tetragonal RuCo₂Ni₃Al₆ (I4mm, no. 107)
functional: r2SCAN
near-Fermi-level density of states (DOS, window half-width ≈ 0.4 eV): 0.276 states/eV per atom
spin polarization around the Fermi energy: 10.39 %
maximum spin magnetic moment on a single atom: 1.115 Bohr magnetons

rhombohedral lanthanum cobalt oxide (R3̄c, no. 167)
functional: DD-RSH-CAM
theoretical largest gap near E_F: 4.132 eV
theoretical gap between the highest occupied and lowest unoccupied levels: 4.132 eV
experimental value: band gap 0.8 eV (perovskite, approximate value)

monoclinic AgAlSiTe₂Se₂ (C2, no. 5)
functional: HSE06
avg. distance from Te to its 3 NNs: 2.641 Å
avg. distance from Se to its 3 NNs: 2.483 Å

V15W (Cmmm), neutral V vacancy (site 1 of 7), 32-atom cell
functional: r2SCAN
near-Fermi-level density of states (DOS, window half-width ≈ 0.4 eV): 1.494 states/eV per atom

monoclinic CoRuP₂ (P2₁/m, no. 11), neutral P_{Co}, calculated in a cell of 32 atoms
functional: r2SCAN
largest displacement magnitude among host-lattice atoms: 0.356 Å

Ni8AgCu3Sn4 (P4/mmm), Sb substituting for Sn (next to 4 Ag, 2 Cu and 8 Ni), 1 in 8
functional: HSE06
remark: doubtful: it includes the strain energy of another functional's geometry
substitution energy E_sub: 0.0 eV

Y2Sc2O (P4/mmm), neutral Sc vacancy (14-fold site), 30-atom cell
functional: HSE06
near-Fermi-level density of states (DOS, window half-width ≈ 0.4 eV): 0.853 states/eV per atom

trigonal Ag₂HfCl₆ (P3̄1m, no. 162), 2D sheet, 2-layer-thick film
functional: HISS+SOC
E_vac − E_VBM: 8.5 eV

monoclinic lead(IV) oxide (C2/m, no. 12)
functional: optB86b-vdW
remark: doubtful: it includes the strain energy of another functional's geometry
E_form: -1.0 eV atom⁻¹
experimental value: PbO2 (tetragonal, P42/mnm): formation enthalpy -277.4 kJ/mol (298 K)

monoclinic Ge₂Si₃(001) (C2/c, no. 15), 9.3 Å thick hydrogen-passivated film
functional: LDA
electron affinity (EA): 3.6 eV

Mg3ZnGe2O8 (R-3m)
functional: rigid-ion Morse (force field)
shear sound speed (polycrystalline): 4.267 km s⁻¹
Debye temperature (elastic): 651.4 K

monoclinic Cd₄SSe₃(010) (C2/m, no. 12), 3.9 Å thick
functional: r²SCAN+SOC
electron affinity (EA): 4.2 eV

monoclinic PtPd₂Ag₆ (C2/m, no. 12)
functional: r²SCAN+SOC
near-Fermi-level density of states (DOS, window half-width ≈ 0.4 eV): 0.295 states/eV per atom

cubic SrReF₆ (Fm3̄m, no. 225)
functional: SevenNet-0+D3(BJ) (machine-learned potential)
remark: without LO-TO splitting
ω_max(Γ): 635 cm⁻¹

HgPF6Br, In substituting for Hg in a sheet, 25% In
functional: r2SCAN
theoretical largest gap near E_F: 2.505 eV
theoretical gap between the highest occupied and lowest unoccupied levels: 0.000 eV

Cu2CdSiSe4 (Pmn21), Nb substituting for Cd, 1 in 4
functional: HISS
theoretical gap between the highest occupied and lowest unoccupied levels: 0.961 eV
total magnetic moment per cell: 1 Bohr magnetons
maximum spin magnetic moment on a single atom: 0.752 Bohr magnetons

hexagonal Ti₂TlC (P6₃/mmc, no. 194), N_{C}, sublattice concentration 1/8
functional: SG4
substitution energy E_sub: -1.9 eV

monoclinic Cs₄Pd₂TeSe₃ (Pm, no. 6)
functional: PBEsol
average electron effective mass: 0.70 m₀

monoclinic Mg₂HfO₄(110) (C2/m, no. 12), 12.6 Å thick
functional: LAK
electron affinity (EA): 2.4 eV

orthorhombic AgInBi(100) (Immm, no. 71), 8.3 Å thick
functional: LDA
E_surf: 0.9 J/m²

cubic ZnPb₃Se₄ (Pm3̄m, no. 221)
functional: r2SCAN
589 nm reflectivity: 48.70 %
index of refraction n for 589 nm light: 4.180
imaginary refractive index (589 nm): 2.400
index of refraction n for 193 nm light: 1.062
imaginary refractive index (193 nm): 1.601

trigonal Mo₃VS₆Se₂ (P3m1, no. 156)
functional: LDA
near-Fermi-level density of states (DOS, window half-width ≈ 0.4 eV): 0.220 states/eV per atom
spin polarization around the Fermi energy: -10.75 %
maximum spin magnetic moment on a single atom: 0.549 Bohr magnetons

orthorhombic Sn₃SiGe (Imma, no. 74)
functional: PBEsol
near-Fermi-level density of states (DOS, window half-width ≈ 0.4 eV): 0.134 states/eV per atom
G_VRH: 27.01 GPa
Young's modulus E in the Hill approximation: 69.08 GPa
highest Γ-point phonon frequency of the simulation cell: 326.1 cm⁻¹
energy of mixing ΔE_mix (reference states: Sn₃Si₂ and Sn₃Ge₂, both in space group Imma): 4.262 meV atom⁻¹
VRH Poisson's ratio: 0.279

trigonal Y₃PtZn₂ (P3̄m1, no. 164)
functional: r²SCAN+SOC
average volume per atom: 22 Å3/atom

β-polonium(101̄0), 6.9 Å thick
functional: N12-SX
remark: doubtful
WF: 4.5 eV

InGa4Al3P8 (Pm), Sn substituting for Ga (site 3 of 3), 1 in 8
functional: PBEsol
remark: doubtful
substitution energy E_sub: 1.5 eV

monoclinic La₂Zn₄Ge₂CN (C2/m, no. 12)
functional: PBEsol
near-Fermi-level density of states (DOS, window half-width ≈ 0.4 eV): 0.263 states/eV per atom
energy of mixing ΔE_mix (reference states: LaZn₂GeN and LaZn₂GeC, both in space group Cmcm): -7.112 meV atom⁻¹

rhombohedral manganese monoxide (R3̄m, no. 166), Bi_{Mn}, -3.6% (0001) epitaxial strain, dopant fraction 1/14
functional: PBEsol
remark: doubtful
substitution energy E_sub: 3.3 eV

monoclinic NiCo (P2/m, no. 10)
functional: HSE06
theoretical band gap E_g: 0.0 eV

FePd₂O₆, Pt_{Pd} in a sheet, sublattice concentration 1/8
functional: HSE06
remark: doubtful: it includes the strain energy of another functional's geometry
substitution energy E_sub: 0.2 eV

cubic TiCr₂Mn (F4̄3m, no. 216), neutral Mn_{Cr} (next to 4 Cr and 4 Mn), 32 atoms per supercell, pure elements as reference
functional: MACE-MPA-0 (machine-learned potential)
ΔE_f: 0.0 eV

tetragonal BaScSn(100) (P4/nmm, no. 129), 7.4 Å thick
functional: HSE06
near-Fermi-level density of states (DOS, window half-width ≈ 0.2 eV): 1.000 states/eV per atom